Calculated properties

compound & space group & case & method & remark & result \\
\hline
isolated In atom dissolved in borosilicate glass (B/Si = 4/15) & - & Fermi level at mid-gap & r²SCAN & not checked against measurements; the glass is a bond-switching model & thermodynamically stable charge state 1 e \\
reactant complex of the gas-phase reaction Mo(MeCp)(CO)(NO) + Si(NH2)4 → MoH(NHSi(NH2)3)(MeCp)(CO)(NO) & - & singlet; second reactant: a molecular model of an amino group; surface modeled: silicon nitride & PW6B95-D3(BJ)//ωB97X-D3(BJ) & not checked against measurements & enthalpy minus the summed enthalpies of the isolated reactants, all at 298 K -152.2 kJ mol⁻¹ \\
polar orthorhombic HfO$_2$ (space group 29) with cation-site Sr at 3.12% and compensating O vacancies on 1.56% of the O sublattice & - & (001) film at 0% biaxial strain, one quasi-random Hf31SrO63 cell, single domain, axis 1 the long one and 3 along the polarization as counted from fluorite & PBEsol & not checked against measurements & elastic stiffness constant C$_{44}$ 87 GPa; elastic stiffness constant C$_{55}$ 84 GPa; elastic stiffness constant C$_{66}$ 120 GPa \\
H interstitial in amorphous In-Ga-Zn-O (In:Ga:Zn = 1:3:6) & - & charge 0, with H bonded to Zn at 1.81 Å, and 2.33 Å from the nearest O & r²SCAN & a learned potential made the glass & Bader charge of H -0.10 e \\
clean (2×4)-reconstructed (001) surface of InP with mixed dimers & - & reaction GaCl(g) → GaCl* (adsorption of a growth species), 2.77 nm² cell & rev-vdW-DF2//r²SCAN+rVV10 & not checked against measurements; a bond of the slab itself opens & adsorption energy E$_{ad}$ (more negative means stronger binding) -0.83 eV \\
gaseous IrI4 & - & name: iridium tetraiodide & binary-encounter-Bethe (BEB) theory on Hartree-Fock orbitals with an ωB97M-V threshold & not checked against measurements; its ionization threshold is unsure; Hartree-Fock's electronic state may differ from DFT's & total electron impact ionisation cross-section at 70 eV 24.2 Å²; total electron impact ionisation cross-section at 100 eV 22.4 Å²; total electron impact ionisation cross-section at 200 eV 16.7 Å²; total electron impact ionisation cross-section at 500 eV 9.35 Å²; total electron impact ionisation cross-section at 1000 eV 5.56 Å² \\
elementary step SiH$_2$Br$_2$* + * → SiHBr$_2$* + H* on TaSi$_2$(10$\bar{1}$2) with Si termination & - & - & rev-vdW-DF2 & this method missed its lab check; it probably has a faster way to split & activation barrier relative to the adsorbed reactant 0.03 eV; E$_a$,app (from the gas-phase reactant) -0.96 eV \\
Rh adatom at a close-packed Ta(110) step & - & - & r²SCAN+rVV10 & this method missed its lab check on barriers; the slab's magnetism may be an artefact & edge-diffusion activation barrier at the lower step edge (hop mechanism) 0.556 eV \\
polar o-phase (Pca21) HfO$_2$ containing uncompensated O vacancies at a site concentration of 3.12% & - & (001) film at -2% biaxial strain, Hf32O62 cell & LDA & not checked against measurements & direction-averaged clamped-strain static permittivity 20.3; low-frequency dielectric constant along the growth direction at constant strain 20.7; tr(ε$_∞$)/3 5.58; ε$_{11}$^S (static, a = long axis) 18.2; clamped static relative permittivity along b 22.0; polar-axis (c) static dielectric constant, strain-clamped 20.7 \\
gaseous In(acnac)3 & - & acnac: 4-methylamino-3-penten-2-onato & PBE0-D3(BJ) & - & permanent dipole moment 2.35 D; HOMO energy level -5.65 eV; calculated frontier orbital energy gap 4.91 eV; ZPE correction to the electronic energy 1208.4 kJ mol⁻¹; absolute entropy at 298 K (standard state) 800 J/(mol K); harmonic ν̃ of the most intense IR band 1579 1/cm \\
gas-phase ion-pair formation e⁻ + HfF4(NCMe) → HfF4⁻ + MeCN⁺ + e⁻ & - & NCMe: acetonitrile & PBE0-D3(BJ)//ωB97X-D3(BJ) & not checked against measurements & reaction threshold energy from thermochemistry at 0 K 12.16 eV \\
gas-phase reaction InBr3(NH2Me) → InBr3 + MeNH2 & - & - & a collision-limit estimate on ωB97M-V//PBE0-D3(BJ) & not checked against measurements & upper-bound log10 k(p→∞) at 200 °C, with k in s⁻¹ 3.8; upper-bound log10 k(p→∞) at 300 °C, with k in s⁻¹ 6.3; upper-bound log10 k(p→∞) at 400 °C, with k in s⁻¹ 8.0 \\
zinc-blende BP & F-43m & Sn on P's site, charge -1, no free-carrier scattering, 1e20 defects/cm³ & PBEsol (partly with r²SCAN force constants) + T-matrix and Boltzmann transport & the same calculation in r2SCAN missed its lab check on dopants that give free carriers & decrease in the lattice contribution to the thermal conductivity at 300 K 70 %; 300 K thermal resistivity rise due to defects 4.6 m K/kW \\
a-Al$_2$O$_3$ with chemisorbed Mo(NMe2)3 (OH: 7.2 nm⁻², bound through O, formed from Mo(NMe2)4 + O-H* with HNMe2 released) & - & reaction Mo(NMe2)3* + H2 → MoH(NMe2)2* + HNMe2, 1.11 nm² cell & r²SCAN+rVV10 & not checked against measurements; a structure isn't fully relaxed; one patch of a glass that a learned potential made; the precursor's own reaction is doubtful; the slab has a lower form & reaction energy between isolated reactants and isolated products 0.81 eV \\
amorphous indium zinc oxide (1:2 In:Zn) with one O replaced by F & - & at an O site originally bonded to Zn at 1.88 Å, In at 2.03 Å, In at 2.05 Å & HSE06 (relaxed in HSE06) & a learned potential made the glass; not checked against measurements; one site in one model & O-vacancy filling reaction energy vs. ½F$_2$ (q$_{empty}$ = 0, q$_{filled}$ = +1, E$_F$ at CBM, favorable below zero) -3.65 eV; O-vacancy filling reaction energy vs. ½F$_2$ (q$_{empty}$ = +2, q$_{filled}$ = +1, E$_F$ at CBM, favorable below zero) -4.79 eV \\
α-AlF$_3$ & R$\bar{3}$c & magnesium in an interstitial position (Mg$_\text{i}$), in the growth that favours it most, with chemical potentials relative to the elements of -1.19 eV for Mg & r²SCAN with HSE06 band edges & a lower state may be missing; the guest may have taken a host atom's site; not checked against measurements & defect formation energy at the valence band maximum (q = 0) 5.49 eV \\
clean TiN(100) surface & - & reaction Ru(chd)(CO)3 → Ru(chd)(CO)2* + CO* (Ru(chd)(CO)3 = tricarbonyl(1,3-cyclohexadiene)ruthenium) at a full inhibitor layer of pyridine (bound by pyridine → C5H4N* + ½ H2; 4.5 per nm²), 1.78 nm² cell, gas at 10 Pa & transition-state theory on r²SCAN+rVV10 & not checked against measurements; a higher saddle may lie on the way; from a constrained structure, not a true saddle; its electronic state is in doubt; with estimated vibrations & Arrhenius activation energy for reaction from the adsorbed state (250 °C) 2.14 eV; log10 of the forward prefactor in s⁻¹ at 250 °C, with the adsorbed state as the initial state 11.3; common logarithm of the forward reaction rate coefficient (per second, from the adsorbed state) at 250 °C -9.3; log10 of the forward turnover frequency in s⁻¹ at 250 °C, neglecting the reverse reaction -19.0 \\
SiHOCH3 adsorbed on Si-terminated HfSi(210) (axes b < c < a) & - & - & optB88-vdW//rev-vdW-DF2 & the same calculation in rev-vdW-DF2 missed its lab check & formation energy referenced to gas-phase CH$_4$, H$_2$O, SiH$_4$ and H$_2$ -0.73 eV \\
Al(CH$_3$)$_3$F* → Al(CH$_3$)$_3$* + F* on Rh(111) & - & - & harmonic transition-state theory on r²SCAN+rVV10//rev-vdW-DF2 & the same calculation in rev-vdW-DF2 missed its lab check on barriers; only an estimate, as no saddle converged; the slab's lower magnetic state isn't used & log10 of the reverse reaction rate per site in s⁻¹ at unit coverages and 300 °C 10.6 \\
free-standing (001) slab of nonpolar orthorhombic (Pbcn) Hf$_{0.5}$Zr$_{0.5}$O$_2$ with 6 cation layers & - & indexed on a 5.0 × 5.7 × 5.2 Å cell, Hf and Zr in alternate planes, with 1 H2O taken up on each face per 28 Å² cell & r²SCAN+rVV10 & not checked against measurements & cation layer 1–2 spacing change vs. bulk (layer 1 at surface, avg. of both sides) 1.0 %; cation layer 2–3 spacing change vs. bulk (layer 1 at surface, avg. of both sides) 0.0 %; cation layer 3–4 spacing change vs. bulk (layer 1 at surface, avg. of both sides) 0.1 % \\
AlMe2Cl adsorbed on amorphous InGaZnO4 with 6.9 OH per nm² & - & coverage 0.86 per nm², intact & HSE06-D3//r²SCAN+rVV10 & not checked against measurements; one small patch, and a learned potential made the glass; the surface is metastable, as it has a lower form; a bond of the surface opens & binding energy relative to ½ (Me2AlCl)2 in the gas phase (negative = more stable than the free molecule) -1.64 eV \\
α-quartz SiO$_2$ & - & iron in an interstitial position (Fe$_\text{i}$), in its lowest form at each charge & HSE06 & the supercell may bias an open shell's anisotropy; not checked against measurements & minimum principal component of the elastic dipole tensor, charge state +2, Fermi level at the valence band maximum (positive for expansion) -2.3 eV; intermediate principal value of the elastic dipole tensor (positive = expansive) for charge state +2, Fermi level at the VBM -0.9 eV; largest eigenvalue of the defect force-dipole tensor at charge +2, with the Fermi level at the valence band edge (positive when the defect expands the lattice) 4.1 eV \\
polar orthorhombic (space group No. 29) HfO$_2$ co-substituted with Y (12.5% of cation sites) and Ti (6.25% of cation sites) plus compensating O-site vacancies (3.12% of O sites) & - & stress-free, one quasi-random Hf26Y4Ti2O62 cell & HSE06 & not checked against measurements; the polar phase is strongly distorted & bulk modulus (Voigt–Reuss–Hill average) 211 GPa; modulus of rigidity (Hill average) 96 GPa \\
dissociation of gaseous GeH$_3$(CF$_3$)⁻ into GeH$_3$ and CF$_3$⁻ & - & - & ωB97M-V//ωB97X-D3(BJ) & not checked against measurements; the ion is at best metastable & dissociation energy at 0 K 1.13 eV \\